{"formula": "cadmium lead oxide (CdPbO2)", "sg": "P2_1/m", "case": "(010) surface, 8.0 Å film", "xc": "PBEsol", "electron affinity [eV]": 3.1}
{"formula": "Li-Ag compound LiAg3", "sg": "I4/mmm", "xc": "LDA", "volume [Å³/atom]": 15}